Computed values

[RPBE] interstitial C at the asymmetric 52.2° grain boundary (3 -4 0)/(2 -11 10) (Σ75) in bcc Mo, site ranked 2 of 140 from the most stable by a learned potential, 0.67 solute atoms per nm² (remark: not checked against measurements): solute segregation energy with respect to the most stable solute site in bulk Mo (negative for attraction) = -1.99 eV